{"formula": "β-Gd2B4O9", "xc": "r²SCAN", "paramagnetic Curie temperature θ_p [K]": -3.0}
{"formula": "KLiBiF6", "sg": "P-31c", "xc": "r²SCAN", "electron occupation of the 3p subshell per potassium atom": 6.0, "K 3p-band center vs. VBM (occupied states) [eV]": -11.02, "electron occupation of the 6s subshell per bismuth atom": 1.5, "Bi 6s-band center vs. VBM (occupied states) [eV]": -8.19, "electron occupation of the 6p subshell per bismuth atom": 0.9, "Bi 6p-band center vs. VBM (occupied states) [eV]": -4.92}
{"formula": "Rb2KInH6", "sg": "Fm-3m", "xc": "r²SCAN", "mean Bader charge on rubidium atoms [e]": 0.82, "mean Bader charge on potassium atoms [e]": 0.76, "mean Bader charge on indium atoms [e]": 1.23, "mean Bader charge on hydrogen atoms [e]": -0.60}
{"formula": "RbTl4F12", "sg": "Im-3m", "xc": "r²SCAN", "mean atomic volume [Å^3/atom]": 20.0}
{"formula": "Ba12IrAu6", "sg": "R-3", "xc": "r²SCAN", "d_NN(Ba–Ir) [Å]": 3.02, "d_NN(Ba–Au) [Å]": 3.20}
{"formula": "Y3GaSe2", "sg": "Immm", "xc": "HSE", "calculated band-gap energy [eV]": 0.00}
{"formula": "MnPO4", "sg": "Pnma", "xc": "r2SCAN+U shifted to the HSE06 gap", "direct-transition absorption onset at α = 1 × 10⁴ cm⁻¹ [eV]": 2.98, "calculated absorption edge offset above E_g [eV]": 0.01, "direct-transition absorption onset at α = 10 × 10⁴ cm⁻¹ [eV]": 3.21, "absorption coefficient at 589 nm from direct transitions [per μm]": 0.00, "theoretical maximum power conversion efficiency of a 0.5 μm thick solar cell from direct absorption [%]": 4.7}
{"formula": "Y4AlTeSe2", "sg": "P2/m", "xc": "r2SCAN+rVV10", "mean atomic volume [Å^3/atom]": 26.0}
{"formula": "BaRh(SO4)2", "sg": "P-1", "xc": "r²SCAN", "m_e* at 24° from a [m0]": 3.3, "m_e* at 16° from [11−1] [m0]": 8.5, "m_e* at 23° from [1−1−1] [m0]": 38}
{"formula": "ErPdZn", "sg": "P-62m", "xc": "r²SCAN", "remark": "metallic, and in good metals electrons carry most of the heat", "ratio of bulk modulus to shear modulus": 3.92, "longitudinal speed of sound [km/s]": 3.70, "shear sound velocity [km/s]": 1.61, "v_m [km/s]": 1.82, "Debye temperature θ_D [K]": 203, "minimum lattice thermal conductivity [W m-1 K-1]": 0.54}
{"formula": "Sr2PtAuP2", "sg": "P-6m2", "xc": "r²SCAN", "electron occupation of the 5d subshell per platinum atom": 9.2, "occupied Pt 5d band center relative to the Fermi level [eV]": -3.18, "electron occupation of the 5d subshell per gold atom": 9.7, "occupied Au 5d band center relative to the Fermi level [eV]": -5.20, "electron occupation of the 3p subshell per phosphorus atom": 4.3, "occupied P 3p band center relative to the Fermi level [eV]": -3.14}
{"formula": "Cs3VOF5", "sg": "I4mm", "xc": "r2SCAN+U", "electron occupation of the 5p subshell per cesium atom": 5.9, "Cs 5p-band center vs. VBM (occupied states) [eV]": -7.86, "electron occupation of the 3d subshell per vanadium atom": 2.9, "V 3d-band center vs. VBM (occupied states) [eV]": -3.33, "electron occupation of the 2p subshell per oxygen atom": 4.8, "O 2p-band center vs. VBM (occupied states) [eV]": -2.95}
{"formula": "ordered Mg0.4Zn0.6", "sg": "Cmce", "xc": "r²SCAN", "compression modulus [GPa]": 64}
{"formula": "Mg6RhBi2", "sg": "P-62m", "xc": "r²SCAN", "shear modulus μ [GPa]": 13.9, "modulus of elasticity [GPa]": 38.1, "ν": 0.37, "density [g/cm3]": 5.39, "bulk modulus (K) [GPa]": 48.5, "universal anisotropy index A^U": 0.09}
{"formula": "C14H14MnN4O4", "sg": "Iba2", "xc": "r2SCAN+rVV10", "ΔH_f [eV/atom]": -0.25}
{"formula": "Gd(HSO4)3", "sg": "P6_3", "xc": "r²SCAN", "ΔH_f [eV/atom]": -1.69}